DFT results

Compound  Space group  Functional  CIE 1976 lightness  CIE 1976 a* coordinate  CIELAB yellow-blue coordinate b*  CIELAB chroma C*
Ti3In2Al  P4/mmm  r2SCAN meta-GGA  76  0.00  3  3
Sr2Au6Al  Fm-3m  r2SCAN meta-GGA  86  0.00  -4  4
LaNbSn  #129  r2SCAN meta-GGA  78  -3  4  5
Ni$_{7}$Sn$_{3}$  #12  r2SCAN meta-GGA  79  0.00  13  13
Y$_{2}$In$_{3}$Ga$_{3}$  #47  r2SCAN meta-GGA  87  -2  2  3
LiTlTeS3  Cmcm  r2SCAN meta-GGA  71  -2  -4  4
LaZrNi$_{2}$  #123  r2SCAN meta-GGA  76  1  1  1
CaHf$_{2}$ZrN$_{4}$  #74  r2SCAN meta-GGA  75  13  69  71
IrPd$_{2}$Zn$_{8}$  #71  r2SCAN meta-GGA  79  1  7  7
HfZrSnC  #164  r2SCAN meta-GGA  74  1  -2  2
MnFe$_{3}$Al$_{4}$  #123  r2SCAN meta-GGA  76  2  2  2
Hf$_{2}$Ni$_{4}$ZnIn  #164  r2SCAN meta-GGA  72  6  -1  6
BaPd$_{2}$SnBi  #11  r2SCAN+rVV10  78  2  17  17
YZrZn  Cmcm  r2SCAN meta-GGA  78  -2  -2  3
Pt$_{2}$Cu$_{2}$Ge  #166  r2SCAN meta-GGA  78  2  13  13
CaYNi2  R3m  r2SCAN+rVV10  75  2  -1  2
Pd$_{6}$ScO$_{8}$  #225  r2SCAN meta-GGA  64  0.00  4  4
Ga$_{4}$BiAs$_{3}$  #38  r2SCAN+rVV10  70  1  1  1
PdPtSn  #194  r2SCAN meta-GGA  76  2  4  4
Sr2Ag4SnSb3  P-4m2  r2SCAN+rVV10  67  5  -6  8
Ru$_{3}$Ir  #194  r2SCAN meta-GGA  87  -3  -3  4
W$_{2}$Ir$_{3}$Ga  #123  r2SCAN meta-GGA  80  0.00  0.00  0.00
Fe$_{2}$IrAl  #216  r2SCAN meta-GGA  81  -1  11  11
YAuGe  #189  r2SCAN meta-GGA  76  2  -4  5